{"compound": "D022 TaAl3", "space_group": "I4/mmm", "system": "-2% uniaxial strain along [001]", "method": "DFT-PBE", "electronic density of states near the Fermi level (within about 0.2 eV) [states/eV per atom]": 0.161, "avg. Fermi velocity vF [10⁵ m/s]": 3.396, "E_strain [meV per atom]": 5.285, "uniaxial stress σ (positive in tension) [GPa]": -5.290}
{"compound": "monoclinic tantalum chromium phosphide (TaCrP₈)", "space_group": "C2, #5", "system": "(001) plane strained biaxially by +1%", "method": "PET-OMat-S (machine-learned potential)", "atomic volume [Å³/atom]": 16.3}
{"compound": "monoclinic hafnium carbide (Hf₆C₅)", "space_group": "C2/m, #12", "method": "DFT-PBE", "theoretical band-gap energy [eV]": 0.00}
{"compound": "CdScAlTe4", "space_group": "I-4", "method": "LAK", "average electron effective mass [m0]": 0.46}